Ca2P (R-3m) / DFT (r2SCAN) / density of states within about 0.2 eV of the Fermi level: 0.505 states/eV per atom / mean Fermi velocity: 3.521 10⁵ m/s
Hf2Zr3TaN6 (P3m1) / DFT (r2SCAN) / lattice constant a: 3.126 Å / lattice constant c: 16.45 Å
2H-VS2, 2D sheet, 4 ML / DFT (LDA) / magnetic moment: 0.12 μB/atom
NiFe (C2/m), (001) face, film 4.3 angstroms in thickness / vdW-DF-C09 / density of states within about 0.2 eV of the Fermi level: 1.039 states/eV per atom / spin polarisation near the Fermi level: -67.84 % / largest spin moment on one atom: 2.933 μB
GeSi2N4 (P2_1/m), (010) face, film 6.0 angstroms in thickness / DFT (PBE) / electron affinity: 4.60 eV
CdZn5O6 (P3m1), neutral vacant oxygen site (site 5 of 6), 36 atoms per supercell, pure elements as reference / DFT (PBE) (remark: doubtful) / formation energy: 3.78 eV
CaAlSi, (11-20) slab, thickness ≈ 10 Å, indices referred to the ordered cell, Ba substituted for the outermost Ca / PBE+D4 / calculated band gap: 0.00 eV
ordered Sc0.5Ga0.5N (R-3m), neutral vacant gallium site, supercell of 28 atoms / DFT (PBEsol) (remark: doubtful) / net spin moment of the cell: 0.436 μB / largest spin moment on one atom: 0.041 μB